{"formula": "polar orthorhombic (Pca21) Hf0.5Zr0.5O2 with Se on 3.12% of the anion sites", "case": "stress-free, one quasi-random Hf16Zr16O62Se2 cell, single domain, axis 1 the long one and 3 along the polarization as counted from fluorite", "xc": "DFT-LDA", "remark": "not checked against measurements", "elastic stiffness coefficient c44 (Voigt notation) [GPa]": 58, "elastic stiffness coefficient c55 (Voigt notation) [GPa]": 93, "elastic stiffness coefficient c66 (Voigt notation) [GPa]": 130}
{"formula": "amorphous SiO2 with 4.1 Si-CH3 per nm²", "case": "C atom (in C3H6O; bonded to 3 H and C; one of 2 alike) of reacted acetone (turned into C4H9O (with CH3 from the slab, on Si)), coverage 0.69 per nm²", "xc": "HSE06 ΔSCF on r²SCAN+rVV10 geometries", "remark": "its lab check passed, but had no case like this; one small patch, and a learned potential made the glass; other products may be lower", "BE(C 1s) relative to E_vac of the surface prior to adsorption (single-line experimental calibration) [eV]": 289.90}
{"formula": "vanadium disilicide (VSi2)", "sg": "P6_222, #180", "case": "Si_V", "xc": "RPBE + dilute-defect thermodynamics with r²SCAN vibrations", "remark": "not checked against measurements", "log10 of the equilibrium defect site fraction (per lattice site) at 400 °C, on-stoichiometry": -21.6, "base-10 logarithm of the equilibrium number of defects per lattice site at 400 °C in off-stoichiometric material with 0.2 at.% excess silicon": -5.5, "base-10 logarithm of the equilibrium number of defects per lattice site at 400 °C in off-stoichiometric material with 0.2 at.% excess vanadium": -32.6}
{"formula": "the gas-phase reaction Zr(NMe2)3(OiPr) → Zr(NMe2)3(OH) + propene", "xc": "r²SCAN-D4//PBE0-D3(BJ)", "remark": "not checked against measurements", "ΔH_298K for the reaction [kJ/mol]": 74.3}